Calculated properties

## Cd3HgTe4 in P-43m
HSE results
remark: doubtful: it includes the strain energy of another functional's geometry
ΔE_mix vs. F-43m CdTe and F-43m HgTe: 3.001 meV/atom